First-principles data

La2TaPt4Ge3 (P-4m2) | r²SCAN | reflectance (450 nm) 48 % | reflectance (550 nm) 45 % | reflectance (633 nm) 45 % | reflectance (650 nm) 45 %
V2P (P-62m) | r²SCAN | reflectance (450 nm) 59 % | reflectance (550 nm) 59 % | reflectance (633 nm) 63 % | reflectance (650 nm) 65 %
Fe5V3 (Cmmm) | r²SCAN | reflectance (450 nm) 53 % | reflectance (550 nm) 52 % | reflectance (633 nm) 51 % | reflectance (650 nm) 51 %
Zr7N8 (P-1) | r²SCAN | reflectance (450 nm) 15 % | reflectance (550 nm) 35 % | reflectance (633 nm) 63 % | reflectance (650 nm) 66 %
Al3PdRhNiHf3 (P-6) | r²SCAN | reflectance (450 nm) 53 % | reflectance (550 nm) 55 % | reflectance (633 nm) 54 % | reflectance (650 nm) 55 %
InPdBa (P2_13) | r²SCAN | reflectance (450 nm) 44 % | reflectance (550 nm) 53 % | reflectance (633 nm) 56 % | reflectance (650 nm) 54 %
PdMgNa2H6 (P4/mmm) | r²SCAN | reflectance (450 nm) 22 % | reflectance (550 nm) 58 % | reflectance (633 nm) 60 % | reflectance (650 nm) 61 %
ZnAuPtMg (F-43m) | r²SCAN | reflectance (450 nm) 63 % | reflectance (550 nm) 59 % | reflectance (633 nm) 75 % | reflectance (650 nm) 79 %
TiV5Au2 (P-4m2) | r²SCAN | reflectance (450 nm) 57 % | reflectance (550 nm) 61 % | reflectance (633 nm) 62 % | reflectance (650 nm) 62 %
NpKS3 (Pm-3m) | r2SCAN+rVV10 | reflectance (450 nm) 26 % | reflectance (550 nm) 23 % | reflectance (633 nm) 25 % | reflectance (650 nm) 26 %
Pd2NiSe4 (C2/m) | r²SCAN | reflectance (450 nm) 55 % | reflectance (550 nm) 66 % | reflectance (633 nm) 69 % | reflectance (650 nm) 69 %
Sb8S3 (R-3m) | r2SCAN+rVV10 | reflectance (450 nm) 60 % | reflectance (550 nm) 60 % | reflectance (633 nm) 57 % | reflectance (650 nm) 57 %
Al7AgLa2 (P-4m2) | r²SCAN | reflectance (450 nm) 59 % | reflectance (550 nm) 62 % | reflectance (633 nm) 63 % | reflectance (650 nm) 63 %
Ti3CTe3 (P2_1/m) | r2SCAN+rVV10 | reflectance (450 nm) 40 % | reflectance (550 nm) 40 % | reflectance (633 nm) 44 % | reflectance (650 nm) 44 %
Ga4Zn3CuY2 (P-4m2) | r²SCAN | reflectance (450 nm) 54 % | reflectance (550 nm) 56 % | reflectance (633 nm) 56 % | reflectance (650 nm) 56 %
Ba3Cu2Zn4 (P-6m2) | r²SCAN | reflectance (450 nm) 54 % | reflectance (550 nm) 63 % | reflectance (633 nm) 69 % | reflectance (650 nm) 70 %
Al3Zn3Sc2 (Pm) | r²SCAN | reflectance (450 nm) 51 % | reflectance (550 nm) 60 % | reflectance (633 nm) 61 % | reflectance (650 nm) 61 %
AgNa3Ge (Cmcm) | r²SCAN | reflectance (450 nm) 53 % | reflectance (550 nm) 49 % | reflectance (633 nm) 53 % | reflectance (650 nm) 53 %
Nb4Ni2C (Fd-3m) | r²SCAN | reflectance (450 nm) 52 % | reflectance (550 nm) 54 % | reflectance (633 nm) 55 % | reflectance (650 nm) 56 %
IrRuMgSb (F-43m) | r²SCAN | reflectance (450 nm) 43 % | reflectance (550 nm) 52 % | reflectance (633 nm) 48 % | reflectance (650 nm) 48 %
SnZn2Ag8 (P2/m) | r²SCAN | reflectance (450 nm) 65 % | reflectance (550 nm) 74 % | reflectance (633 nm) 75 % | reflectance (650 nm) 75 %
ZrOsP (Pnma) | r²SCAN | reflectance (450 nm) 49 % | reflectance (550 nm) 51 % | reflectance (633 nm) 53 % | reflectance (650 nm) 54 %
Ga2IrRhY2 (Pmc2_1) | r²SCAN | reflectance (450 nm) 49 % | reflectance (550 nm) 51 % | reflectance (633 nm) 49 % | reflectance (650 nm) 49 %
Zr2Ru5B2Sb (P4/mbm) | r²SCAN | reflectance (450 nm) 51 % | reflectance (550 nm) 52 % | reflectance (633 nm) 50 % | reflectance (650 nm) 51 %
GaZn7Sr2 (P-4m2) | r²SCAN | reflectance (450 nm) 64 % | reflectance (550 nm) 73 % | reflectance (633 nm) 71 % | reflectance (650 nm) 70 %
Zn2NiHf (Cmcm) | r²SCAN | reflectance (450 nm) 42 % | reflectance (550 nm) 48 % | reflectance (633 nm) 56 % | reflectance (650 nm) 58 %
Au5AgLa6 (Immm) | r²SCAN | reflectance (450 nm) 49 % | reflectance (550 nm) 69 % | reflectance (633 nm) 57 % | reflectance (650 nm) 56 %
RhFeSi (P4/nmm) | r²SCAN | reflectance (450 nm) 56 % | reflectance (550 nm) 53 % | reflectance (633 nm) 54 % | reflectance (650 nm) 55 %
Sn3Pt4Sr2Si (P-4m2) | r²SCAN | reflectance (450 nm) 47 % | reflectance (550 nm) 63 % | reflectance (633 nm) 66 % | reflectance (650 nm) 66 %
Pd7Sc3Si4 (C2/m) | r²SCAN | reflectance (450 nm) 49 % | reflectance (550 nm) 54 % | reflectance (633 nm) 52 % | reflectance (650 nm) 52 %
Pd4Cu5 (Immm) | r²SCAN | reflectance (450 nm) 55 % | reflectance (550 nm) 60 % | reflectance (633 nm) 65 % | reflectance (650 nm) 65 %
Ag3BO3 (R32) | r²SCAN | reflectance (450 nm) 17 % | reflectance (550 nm) 18 % | reflectance (633 nm) 21 % | reflectance (650 nm) 21 %